At the PW91 level, Se replacing Bi in rhombohedral InBAsBi (R3m, #160) (25% Se) (remark: doubtful) shows a density of states N(E) averaged over approximately EF ± 0.4 eV of 0.182 states/eV per atom.